Ru grain boundary on (11-22) with interstitial hole 3 occupied by O; r²SCAN (VASP, on a learned potential's structure, cutoff ev: 450, mesh ang: 32, semicore: True); segregation energy per defect -0.31 eV
C-doped Cu Σ7(123) grain boundary (interstitial site 2); PET-MAD (a learned potential, grain ang: 18, relaxed ang: 12); segregation energy per defect -0.66 eV; grain boundary excess energy 0.48 J m⁻²; grain boundary expansion 0.363 angstrom
Ru grain boundary on (10-12) with interstitial hole 2 occupied by C; r²SCAN (our DFT code, on a learned potential's structure, mesh ang: 32); segregation energy per defect -0.88 eV; grain boundary excess energy 0.2 J m⁻²
a Σ13(510) grain boundary in Mo with S for its roomy atom; r²SCAN; segregation energy per defect -1.01 eV; grain boundary excess energy 1.31 J m⁻²; grain boundary expansion 1.09 angstrom
Ru grain boundary on (31-40) with interstitial hole 1 occupied by S; LDA (VASP, on a learned potential's structure, mesh ang: 32); segregation energy per defect -2.44 eV
a Σ3(111) grain boundary in Mo with C in hole 3, in a 2-fold cell; r²SCAN (our DFT code, on a learned potential's structure, mesh ang: 32); segregation energy per defect -1.00 eV; grain boundary excess energy 1.62 J m⁻²
Σ27(115) CSL boundary in copper with S substituted for the tightly packed Cu atom; r²SCAN; segregation energy per defect -0.5 eV; grain boundary excess energy 0.32 J m⁻²; grain boundary expansion 1.33 angstrom; grain boundary specific resistivity 0.751 fΩ m²
Σ13(510) grain boundary in Mo with substitutional O at the loose site; r²SCAN (VASP, on a learned potential's structure, cutoff ev: 450, mesh ang: 32, semicore: True); segregation energy per defect -0.71 eV